Calculated properties

Calculations on an ordered monolayer of the phosphonic acid C10H6F17O3P (R-PO(OH)2 → RPO3* + H2, R = 1H,1H,2H,2H-perfluorodecyl) on clean gold (111) surface (2.29 molecules per nm², 1 per cell) with r²SCAN+rVV10 on rev-vdW-DF2 geometries (remark: this kind of calculation missed its lab check; such changes were mostly too negative; without the herringbone reconstruction) yield a change in work function after coating (Δφ) of 1.79 eV.

Calculations on nitrogen incorporated on the oxygen sublattice (N_O) in hexagonal La₂O₃ (net spin 0 μB at charge +1 and 1 μB at charge 0, in a metastable form at charge +1) with HSE06 (remark: one charge is never the lowest (negative U); a lower electronic state was found; the host also self-traps holes; such barriers missed their lab check, and real ones can be far lower) yield a classical barrier to hole trapping by the defect in charge state 0, from configuration-coordinate curves of 0.13 eV and a Marcus-theory energy barrier to hole capture, initial charge 0 of 0.13 eV.

Calculations on the aqueous oxidation of the Si-H bond of SiH2(SiH3)-H (a cluster model of silicon) by H2O2 with F⁻ (3 further explicit waters, etchant at 1 mol/L, its parts already together, multistep oxidation) with DLPNO-CCSD(T)/CBS//B3LYP-D4 plus ωB97M-V/SMD solvation (remark: this method missed its lab check) yield a ΔG of the reactant complex vs. separated reactants (25 °C) of 25.9 kJ/mol, a ΔG_TS1 relative to the sum of the isolated reactants (Si–F bond making, T = 25 °C) of 64.1 kJ/mol, a Gibbs free energy change for forming the intermediate adduct from the separated reactants at 25 °C of 60.5 kJ/mol, a free energy of the second transition state (H–O bond forming, Si–H and O–O bonds breaking, hydrogen transfer) with respect to the isolated reactants at 25 °C of 119.8 kJ/mol and a product-complex free energy at 25 °C, referenced to the free reactants of -402.8 kJ/mol.

With RPBE molecular dynamics, we obtain for one impact of a neutral 25 eV Xe atom on bare Si(100), with buckled dimers (p(2×2)) (incident along the normal, aimed at a point 0.1 Å from the highest Si atom, on a line that passes 0.10 Å from Si at the top and 1.82 Å from Si 1.4 Å below the top, slab at 0 K) (remark: not checked against measurements; one trajectory, not a mean) a max. Xe depth relative to the highest host atom (positive below, negative above) of 2.22 Å and a peak recoil energy among slab atoms of 9.28 eV.

Calculations on manganese incorporated on the gallium sublattice adjacent to beryllium in an interstitial position (Mn_Ga–Beᵢ) in GaN (charge +2, spin 2, about Cs symmetry, nucleus: Mn with 4 N at 1.93 to 2.21 Å, part of the defect and with the most spin) with HSE06 (remark: transition-metal guests' couplings missed their lab check; the orbital term is left out, and may be large) yield a smallest-magnitude principal value of the ⁵⁵Mn hyperfine tensor of -39.5 MHz, an intermediate-magnitude principal value of the ⁵⁵Mn hyperfine tensor of -79.0 MHz, a largest-magnitude principal value of the ⁵⁵Mn hyperfine tensor of -125 MHz and a ⁵⁵Mn A_iso (core-polarisation contribution) of -241 MHz.

With ωB97M-V/SMD//B3LYP-D4, we obtain for the aqueous oxidation of the Si-Si bond of Si(OH)3-Si(OH)3 (a cluster model of silicon) by peracetic acid (3 further explicit waters, etchant at 1 mol/L, multistep oxidation) (remark: this method missed its lab check) a ΔG of the reactant complex vs. separated reactants (25 °C) of 8.4 kJ/mol, a ΔG_TS1 relative to the sum of the isolated reactants (Si–O bond making, T = 25 °C) of 87.4 kJ/mol, a Gibbs free energy change for forming the intermediate adduct from the separated reactants at 25 °C of 64.3 kJ/mol, a ΔG(25 °C) for separated reactants → TS2 (Si–Si and O–O cleavage with Si–O formation and H transfer) of 77.1 kJ/mol and a product-complex free energy at 25 °C, referenced to the free reactants of -593.6 kJ/mol.

With RPBE on r²SCAN geometries, we obtain for the recoil ejection of O from the surface of bare rutile TiO₂ (110) slab (kick along the outward normal to the O atom, which has 3 O-Ti bonds to the surface and lies 1.11 Å below the highest atom, 1.15 nm² cell at 0 K) (remark: not checked against measurements) an E_removal (neutral O to infinite separation, unrelaxed) of 8.20 eV.

Calculations on a free-standing 0.65 nm diameter [0001] nanowire of TaSi2 (P6222) (15 atoms per repeat, as Ta5Si10, 300 K, current along the wire) with PBEsol on rescaled r²SCAN geometries (remark: not checked against measurements; partly reconstructed from the ideal cut) yield a ballistic conductance Gb with EF shifted by -0.2 eV of 1.12 G₀, a ballistic conductance Gb with EF shifted by -0.1 eV of 1.93 G₀, a ballistic conductance Gb with EF shifted by +0.1 eV of 2.12 G₀ and a ballistic conductance Gb with EF shifted by +0.2 eV of 3.17 G₀.

With r2SCAN, we obtain for fluorine in an interstitial position (Fᵢ) in WSi₂ (I4/mmm, no. 139) (under 1 bar of F2, if no compound forms) (remark: not checked against measurements) a log₁₀ ceq (dissolved F atoms per host atom, T = 100 °C) of -42.9, a log₁₀ ceq (dissolved F atoms per host atom, T = 400 °C) of -25.6 and a log₁₀ ceq (dissolved F atoms per host atom, T = 800 °C) of -17.5.

Calculations on diffusion of the pair of substitutional S and a vacancy on Si sites in bulk fluorite CoSi2 with PBEsol (remark: not checked against measurements) yield a migration barrier Em of 1.86 eV.

With TASK, we obtain for H interstitial close to the Si(001)/Si₄O₅N₂ interface (1.3 Å into the Si from interface 1, bonded to 1 N at charge +1, bonded to 1 Si at charge -1) (remark: one site in one model; shallow levels aren't counted; its depth differs with its charge) a thermodynamically stable charge state with the Fermi level at the Si valence band maximum of 1 e and a stable defect charge at the n-type limit of the Si gap (EF = E_CBM) of -1 e.

With LDA, we obtain for Hf₀.₅Zr₀.₅O₂ (polar orthorhombic, No. 29) doped with Ba and W on 6.25% and 6.25% of the cation sites respectively (stress-free, one quasi-random Hf14Zr14Ba2W2O64 cell, uniform polarization reversal with oxygen crossing the cation planes, through Pbcm) (remark: the same calculation in r2SCAN+rVV10 missed its lab check; real films switch at far lower fields) an intrinsic coercive field from max. dE/dP along the path, forward switching of 14.7 MV/cm and an intrinsic coercive field from the maximum slope of the switching path, backward of 14.0 MV/cm.

Calculations on an O atom (of a hydroxyl; neighbours Ga at 1.87 Å (which has 4 O), Ga at 1.99 Å (5 O); H at 0.969 Å; 0.97 Å from the defect) at interstitial H (charge +1; as a hydroxyl; nearest metals Ga at 2.4 Å, Ga at 2.5 Å, Ga at 2.6 Å, Ga at 3.0 Å and Ga at 3.4 Å) in amorphous In-Ga oxide (In:Ga = 1:5) with LAK on r²SCAN geometries (remark: such values missed their lab check; a learned potential made the glass; the sign means little, as η is near 1) yield an oxygen-17 quadrupolar coupling C_Q of -6.92 MHz and an EFG tensor asymmetry of 0.95.

With a mean-field microkinetic model on optB88-vdW//rev-vdW-DF2 (worse than guessing on published processes), we obtain for thermal ALD of Cu on Cu(111) from Cu(hfac)(cod), then N2H4 (doses: 10 Pa for 2 s then 100 Pa for 10 s, with 5 s purges, cod: 1,5-cyclooctadiene, hfac: hexafluoroacetylacetonate) (remark: this model missed its lab check; the precursor already loosens a ligand as it lands; the model has no sink for the precursor's carbon, so any that stays limits growth; self-limited growth, with solid C favoured; not yet steady; growth that counts as self-limited may still rise with the dose) a net Cu gain per ALD cycle at a substrate temperature of 200 °C of 1.1 atoms/nm².

With DD-PBE0 on HSE06 geometries, we obtain for platinum incorporated on the gallium sublattice (Pt_Ga) in GaP (charge -2, spin 1/2, about Cs symmetry) a total spin-up minus spin-down population of the Ga atoms of 0.15 electrons, a total spin-up minus spin-down population of the P atoms of 0.47 electrons and a total spin-up minus spin-down population of the Pt atoms of 0.38 electrons.

With RPBE, we obtain for a lone Ti adatom at a square-microfaceted A step on Co(0001) a dNN(Co) at the step foot of 2.36 Å, a Bader net atomic charge at the bottom of the step of 1.04 e and a size of the Hirshfeld local spin moment at the step foot of 1.13 Bohr magnetons.

Calculations on an ordered monolayer of the carboxylic acid C7H6O2 (R-COOH → RCOO* + ½ H2, R = phenyl) on clean titanium (0001) surface (4.49 molecules per nm², 2 per cell) with rev-vdW-DF2 (remark: r2SCAN+rVV10's magnetism here may be an artefact; a carboxylate has bent over, and binds through its carbon too; without spin, though the layer may be magnetic) yield an average number of bonds to the surface of 9 per molecule, an average distance from the adsorbate's O to the surface Ti atoms it is bonded to of 2.12 Å and an average distance from the adsorbate's C to the surface Ti atoms it is bonded to of 2.39 Å.

Calculations on bond cleavage in adsorbed MoH₂ yielding MoH* + H* on the Mo/Si termination of tetragonal MoSi₂(110) with harmonic transition-state theory on r²SCAN+rVV10//rev-vdW-DF2 (remark: the same calculation in rev-vdW-DF2 missed its lab check on barriers) yield a log₁₀ of the forward rate constant kf (s⁻¹) at 200 °C of 1.9, a log₁₀ of the forward rate constant kf (s⁻¹) at 300 °C of 3.9, a log₁₀ of the forward rate constant kf (s⁻¹) at 400 °C of 5.3 and a common logarithm of the rate constant of the back reaction in s⁻¹ per site, at 300 °C and unit coverages of 11.0.

With HSE06, we obtain for germanium incorporated on the aluminum sublattice adjacent to germanium incorporated on the aluminum sublattice (Ge_Al–Ge_Al) in AlN (charge -1, spin 1/2, about Cs symmetry, nucleus: Al with 4 N at 1.87 to 1.89 Å, 3.24 Å from the atom with the most spin, mean of 2 alike) (remark: this charge is never the stable one; the isotropic part lacks core polarization) an a_iso(²⁷Al) of 10.1 MHz and a ²⁷Al anisotropic hyperfine constant b (A∥ = a + 2b) of 1.59 MHz.

Calculations on low quartz SiO₂(0001) with 9.7 F per square nanometre plus 1.4 adsorbed HF per square nanometre (1.44 nm² cell) with RPBE//r²SCAN+rVV10 (remark: a rebuilt layer, which a real surface needn't reach) yield a shift of the vacuum level from the unmodified surface, relative to the potential deep in the slab of -0.18 eV.

With PBEsol ΔSCF on r²SCAN+rVV10 geometries, we obtain for a C atom (in C8H19N2OW; bonded to 3 H and C; one of 6 alike) of the adsorbed product of the step O-W(NtBu)2(NMe2)* + H2O → O-W(NtBu)2(OH)* + HNMe2 (earlier: W(NtBu)2(NMe2)2 binds at O-H and loses NMe2 as HNMe2) on a-InGaZnO₄ with OH coverage of 6.9 nm⁻² (coverage 0.86 per nm²) (remark: not checked against measurements; one small patch, and a learned potential made the glass; the surface is metastable, as it has a lower form; the product may have lower forms) a core-level C 1s binding-energy shift (relative to C bonded to 3 H and C in gaseous W(NtBu)2(NMe2)2) of -0.39 eV.

With HSE06, we obtain for silicon incorporated on the sulfur sublattice (Si_S) in cubic ZnS a 0–0 transition energy for hole capture starting from charge state -1 of 1.87 eV, a reorganisation energy λ for hole capture by a centre of charge -1 of 0.47 eV, a mean phonon energy Eph for capture of a hole by the -1 charge state of 26 meV, a HR factor S, lower limit (h⁺ capture, charge state -1) of 18.3, a ΔEb (classical, nonradiative hole capture, q = -1) of 1.03 eV and a photoluminescence peak energy for radiative recombination of a valence-band hole with the defect in charge state -1 of 1.39 eV.

Calculations on As_Se point defect in a free-standing Cairo-pentagonal PdSe₂ monolayer with HSE06 (remark: a hybrid suits the metal reservoir poorly; a lower bound, as the guest's own compounds aren't counted; not checked against measurements) yield a neutral-state formation energy at Se-rich chemical potentials, with solid arsenic as the As source of 0.77 eV and a neutral-state formation energy at Pd-rich chemical potentials, with solid arsenic as the As source of 0.12 eV.

With r2SCAN, we obtain for NbAl₃ (I4/mmm, no. 139) (D022 structure, in uniaxial strain normal to (100), lateral lattice held) (remark: past the first instability in r2SCAN) a deformation energy ΔE at 18% strain in tension of 317.5 meV/atom, a deformation energy ΔE at 21% strain in tension of 408.5 meV/atom, a deformation energy ΔE at 24% strain in tension of 502.8 meV/atom, a deformation energy ΔE at 27% strain in tension of 597.1 meV/atom and a deformation energy ΔE at 30% strain in tension of 689.3 meV/atom.